Calculated properties

SrCoNO2 (No. 123), +2.4% strain along [110], no Poisson relaxation
functional: PBEsol
⟨d_NN⟩: 2.026 Å
shortest Co nearest-neighbour distance: 1.717 Å
maximum first-shell bond length around cobalt: 1.717 Å

TaWTe4, 2D form
functional: PBEsol
⟨d_NN⟩: 2.727 Å
thickness d from the bottommost to the topmost atom: 3.820 Å
cell parameter a: 3.535 Å
lattice constant b: 6.128 Å
Te-site bond length averaged over the 3 nearest neighbours: 2.749 Å

SiGe (No. 164), -4.5% strain along [0001], no Poisson relaxation
functional: PBEsol
⟨d_NN⟩: 2.345 Å
shortest Ge nearest-neighbour distance: 2.360 Å
maximum first-shell bond length around germanium: 2.391 Å

Hf2Ti5IrSi8 (Pm), +3.6% biaxial strain in the (010) plane, other dimensions held
functional: r2SCAN
⟨d_NN⟩: 2.544 Å
shortest Si nearest-neighbour distance: 2.420 Å
maximum first-shell bond length around silicon: 3.144 Å

InGaAs2 (No. 115), lattice parameters set to InGaP2 values
functional: PBEsol
⟨d_NN⟩: 2.417 Å
As-site bond length averaged over the 4 nearest neighbours: 2.452 Å

Zr2TiMoSe8 (P2/m), -4.5% uniaxial strain along [010], other dimensions held
functional: PBE+D3(BJ)
⟨d_NN⟩: 2.571 Å
shortest Se nearest-neighbour distance: 2.530 Å
maximum first-shell bond length around selenium: 2.667 Å

HfZr3Ti2N6 (Cm), +1% biaxial strain in the (001) plane, other dimensions held
functional: PBEsol
⟨d_NN⟩: 2.190 Å
shortest Ti nearest-neighbour distance: 2.110 Å
maximum first-shell bond length around titanium: 2.257 Å

Ge2PtS3Se3, sheet, +1% biaxial strain in its plane
functional: PBE
⟨d_NN⟩: 2.456 Å
thickness d from the bottommost to the topmost atom: 3.057 Å
shortest Ge nearest-neighbour distance: 2.421 Å
maximum first-shell bond length around germanium: 2.590 Å

Co2Ni3Cu3 (No. 99), +2% equibiaxial strain in (110), other strain components zero
functional: PBEsol
⟨d_NN⟩: 2.461 Å
shortest Ni nearest-neighbour distance: 2.449 Å
maximum first-shell bond length around nickel: 2.546 Å

Te (No. 221), sheared by +2.25% between the [100] and [001] axes
functional: LDA
⟨d_NN⟩: 3.131 Å
shortest Te nearest-neighbour distance: 3.131 Å
maximum first-shell bond length around tellurium: 3.131 Å

Au2AgIn (No. 25), sheared by +2.4% between the [001] and [100] axes
functional: PBEsol
⟨d_NN⟩: 2.855 Å
shortest Ag nearest-neighbour distance: 2.853 Å
maximum first-shell bond length around silver: 2.960 Å

TiSn3S4Te4 (No. 12), sheared by +1.8% between the [100] and [010] axes
functional: r2SCAN
⟨d_NN⟩: 2.645 Å
shortest S nearest-neighbour distance: 2.439 Å
maximum first-shell bond length around sulfur: 2.656 Å